HfRuTe (F-43m) by PBE → calculated energy band gap 0.00 eV
Hf3Ga2 (P4/mbm) by PBE → calculated energy band gap 0.00 eV
Cr2Th3P2O4 (I4/mmm) by r2SCAN → calculated energy band gap 0.00 eV
Cd2V2O7 (C2/m) by r2SCAN+rVV10 → calculated energy band gap 2.83 eV